Computed values

* LuB3O6 (Ibam): r2SCAN magnetization M 0.00 μB/atom
* BeOs2Si (Fm-3m, cubic): PBE magnetization M 0.00 μB/atom